* ordered Ba$_{0.5}$Ca$_{0.5}$Au$_5$ (space group No. 47), neutral Ca-on-Au antisite defect (site 4 of 5), supercell size: 24 atoms: rMS-RPBEl D(E) averaged from about 0.4 eV below to about 0.4 eV above E$_F$ 0.397 states/eV per atom
* GeSi7C2 (space group P1): r2SCAN+rVV10 D(E) averaged from about 0.4 eV below to about 0.4 eV above E$_F$ 0.045 states/eV per atom
* 2H-AgNiO2 (space group P63/mmc), Co substituting for Ag, 1 in 8: PBEsol (remark: doubtful) D(E) averaged from about 0.4 eV below to about 0.4 eV above E$_F$ 0.483 states/eV per atom, spin polarisation near the Fermi level 61.33 %, total spin magnetic moment of the cell 5.208 Bohr magnetons, maximum site-projected spin moment 1.549 Bohr magnetons
* ScNb$_2$Si$_2$ (scandium niobium silicide) (space group No. 127), neutral Si vacancy, supercell size: 30 atoms: PBEsol D(E) averaged from about 0.4 eV below to about 0.4 eV above E$_F$ 0.656 states/eV per atom
* Ru2B3 (space group P63/mmc), Ag substituting for Ru, 1 in 16: r2SCAN+rVV10 D(E) averaged from about 0.4 eV below to about 0.4 eV above E$_F$ 0.215 states/eV per atom
* WMoC (tungsten molybdenum carbide) (space group No. 164), neutral W vacancy, supercell size: 24 atoms: PBEsol D(E) averaged from about 0.4 eV below to about 0.4 eV above E$_F$ 0.488 states/eV per atom
* PdPtSi$_2$ (palladium platinum silicide) (space group No. 31): rMS-RPBEl D(E) averaged from about 0.4 eV below to about 0.4 eV above E$_F$ 0.254 states/eV per atom, E$_{mix}$ (ref. PtSi and PdSi, both Pnma) -11.44 meV atom⁻¹
* BaPdSbO6 (space group P312): r2SCAN+rVV10 D(E) averaged from about 0.4 eV below to about 0.4 eV above E$_F$ 0.612 states/eV per atom
* hexagonal TaB$_2$, Cd substitutional on Ta, sublattice concentration 1/24: optB88-vdW D(E) averaged from about 0.4 eV below to about 0.4 eV above E$_F$ 0.312 states/eV per atom
* Mg$_2$TiIr$_5$B$_2$ (magnesium titanium iridium boride) (space group No. 127), Ag substitutional on Ir (4-fold site), sublattice concentration 1/20: r2SCAN+SOC D(E) averaged from about 0.4 eV below to about 0.4 eV above E$_F$ 0.194 states/eV per atom
* K$_2$MgCoH$_6$ (potassium magnesium cobalt hydride) (space group No. 147), neutral K interstitial, supercell size: 30 atoms: HSE06 D(E) averaged from about 0.4 eV below to about 0.4 eV above E$_F$ 0.080 states/eV per atom, spin polarisation near the Fermi level 100 %, total spin magnetic moment of the cell 4 Bohr magnetons, maximum site-projected spin moment 1.043 Bohr magnetons
* TaPt3Se6Te2 (space group P3m1), V substituting for Pt (site 1 of 3), 1 in 9: BEEF-vdW (remark: doubtful: it relaxed to a cell whose proportions differ from the given one's by over 8%) D(E) averaged from about 0.4 eV below to about 0.4 eV above E$_F$ 0.452 states/eV per atom, spin polarisation near the Fermi level 21.03 %, total spin magnetic moment of the cell 1.32 Bohr magnetons, maximum site-projected spin moment 1.559 Bohr magnetons
* MnP-type NiSi: LDA (VWN) D(E) averaged from about 0.4 eV below to about 0.4 eV above E$_F$ 0.277 states/eV per atom
* TaW$_2$S$_6$ (tantalum tungsten sulfide) (space group No. 8), neutral S vacancy (site 2 of 6), supercell size: 27 atoms: OFR2 D(E) averaged from about 0.4 eV below to about 0.4 eV above E$_F$ 0.334 states/eV per atom
* Ba2TiMoO6 (space group I4/mmm), N substituting for O, 1 in 18: optB88-vdW D(E) averaged from about 0.4 eV below to about 0.4 eV above E$_F$ 0.316 states/eV per atom
* YZnGa$_2$ intermetallic (space group No. 123), neutral Y vacancy, supercell size: 32 atoms: PBEsol D(E) averaged from about 0.4 eV below to about 0.4 eV above E$_F$ 0.383 states/eV per atom